Computed values

We ran HSE06 on Na on Al's site in wurtzite AlN in P63mc (charge -1, spin 1/2, about Cs symmetry, nucleus: N with 4 Al at 1.88 to 1.90 Å, 2.83 Å from the atom with the most spin, mean of 2 alike) and found that its principal component of A(¹⁴N) with the smallest absolute value is 0.91 MHz, its ¹⁴N principal hyperfine coupling constant (middle by magnitude) is 0.92 MHz, its ¹⁴N hyperfine A-tensor eigenvalue with the largest absolute value is 9.04 MHz and its part of the ¹⁴N hyperfine constant a_iso due to core-electron spin polarization is -2.54 MHz.
We ran HSE06 on Mn at the B position (Mn_B) in BN in F-43m, cubic (charge +1, spin 1/2, about D2d symmetry, nucleus: N with 3 B at 1.55 to 1.57 Å and 1 Mn at 1.75 Å, 1.75 Å from the atom with the most spin, mean of 4 alike) and found that its principal component of A(¹⁴N) with the smallest absolute value is -1.47 MHz, its ¹⁴N principal hyperfine coupling constant (middle by magnitude) is -4.42 MHz, its ¹⁴N hyperfine A-tensor eigenvalue with the largest absolute value is -8.12 MHz and its part of the ¹⁴N hyperfine constant a_iso due to core-electron spin polarization is 1.65 MHz.